Simulation summary

r²SCAN+rVV10 with HSE06 band edges run on cubic CsF(100)/TiO2(100) [P42/mnm] interface finished: valence band offset (CsF relative to TiO2) = 1.04 eV, conduction band offset (CsF relative to TiO2) = 5.01 eV
r²SCAN+rVV10 with HSE06 band edges run on I-42m Ag2BaGeS4(001) on I4/mmm Ba2SnO4(001) finished: valence band offset (Ag2BaGeS4 relative to Ba2SnO4) = 1.09 eV, conduction band offset (Ag2BaGeS4 relative to Ba2SnO4) = -1.71 eV